Calculated properties

the aqueous conversion of [CeCl2(H2O)7]⁺ (capped square antiprismatic, doublet) to [CeCl2(H2O)5]⁺ (capped trigonal prismatic, doublet) (balanced by liquid water) was studied in PBE0-D3(BJ)/SMD//B3LYP-D4 with no outer waters (remark: not checked against measurements), where its standard Gibbs energy change (ΔG°, 25 °C) equals -2.6 kJ mol⁻¹. the aqueous conversion of [In(C3H5NO2S)(H2O)4]⁺ (distorted octahedral, singlet, ligand bound by 1 amine N and 1 thiol S) to [In(C3H5NO2S)(H2O)5]⁺ (pentagonal bipyramidal, singlet, ligand bound by 1 amine N and 1 thiol S) (balanced by liquid water; ligand, in any protonation state: L-cysteinate) was studied in r2SCAN-D4/SMD//B3LYP-D4 with no outer waters (remark: not checked against measurements), where its standard Gibbs energy change (ΔG°, 25 °C) equals 22.9 kJ mol⁻¹. the aqueous conversion of [Ta(O2)2(OH)(H2O)3] (distorted dodecahedral, singlet, ligand bound by 4 O) to [Ta(HO2)(O2)(OH)2(H2O)] (pentagonal bipyramidal, singlet, ligand bound by 3 O and 1 OH, protonated at coordinated O) (balanced by liquid water; ligand, in any protonation state: peroxide) was studied in LC-ωPBE-D3(BJ)/SMD//B3LYP-D4 with no outer waters (remark: not checked against measurements), where its standard Gibbs energy change (ΔG°, 25 °C) equals -2.6 kJ mol⁻¹. the aqueous conversion of [BiF2(H2O)5]⁺ (distorted pentagonal bipyramidal, singlet) to [BiF2(H2O)3]⁺ (square pyramidal, singlet) (reaction balanced with liquid water) was studied in LC-ωPBE-D3(BJ)/SMD//B3LYP-D4 with no outer waters (remark: not checked against measurements), where its standard Gibbs energy change (ΔG°, 25 °C) equals -8.7 kJ mol⁻¹. Within ωB97M-V/SMD//B3LYP-D4 with no outer waters, the aqueous conversion of [BF(OH)2] (trigonal planar, singlet) to [BF(OH)2(H2O)] (tetrahedral, singlet) (balanced by liquid water) (remark: not checked against measurements) is found to have a standard Gibbs energy change (ΔG°, 25 °C) of 24.7 kJ mol⁻¹. Within PBE0-D3(BJ)/SMD//B3LYP-D4 with no outer waters, the aqueous conversion of [Ba(C3H2O4)(H2O)6] (distorted dodecahedral, singlet, ligand bound by 2 carboxyl O) to [Ba(C3H2O4)(H2O)6] (capped square antiprismatic, singlet, ligand bound by 3 carboxyl O) (ligand, in any protonation state: malonate) (remark: not checked against measurements) is found to have a standard Gibbs energy change (ΔG°, 25 °C) of 12.5 kJ mol⁻¹. Within r2SCAN-D4/SMD//B3LYP-D4 with no outer waters, the aqueous conversion of [MoOF2(OH)2]⁻ (distorted trigonal bipyramidal, doublet) to [MoOF2(OH)2(H2O)]⁻ (octahedral, doublet) (reaction balanced with liquid water) (remark: not checked against measurements) is found to have a standard Gibbs energy change (ΔG°, 25 °C) of 8.5 kJ mol⁻¹. the aqueous conversion of [Co(C4H13N3)(H2O)3]²⁺ (octahedral, quartet, ligand bound by 3 amine N) to [Co(C4H13N3)(H2O)2]²⁺ (trigonal bipyramidal, quartet, ligand bound by 3 amine N) (balanced by liquid water; ligand, in any protonation state: diethylenetriamine) was studied in LC-ωPBE-D3(BJ)/SMD//B3LYP-D4 with no outer waters (remark: not checked against measurements), where its standard Gibbs energy change (ΔG°, 25 °C) equals -1.8 kJ mol⁻¹.